Calculated properties

compound; case; functional; remark; initial-state contribution to the Si 2p core-level shift relative to the mean line position inside the defect-free Si [eV]; Si 2p final-state shift, referenced to the mean peak position in the interior of the pristine Si [eV]
model 2 of the SiO2/Si(110) interface; "Si atom (bonded to 4 O at 1.61 to 1.65 Å; 4.7 Å from the defect's centre; 4.1 Å into the amorphous SiO2 from the interface) at a Si dangling bond (backed by three O) (charge 0; spin moment 1 μB; 3.5 Å into the amorphous SiO2 from the interface) in a stack"; PBEsol ΔSCF on HSE06 geometries; "atoms' shifts narrowly missed their lab check; one small model of the interface; the frozen core made Si's shifts 12% too large in test molecules; includes this model's interface dipole"; 1.66; 2.25